AlGaS2Te [#9] was studied in hybrid DFT (HSE06), where its computed electronic band gap equals 2.97 eV.

Rb4Te3Se [Pm] (-1.5% biaxial strain in the (001) plane) was studied in DFT (PBEsol), where its computed electronic band gap equals 0.77 eV.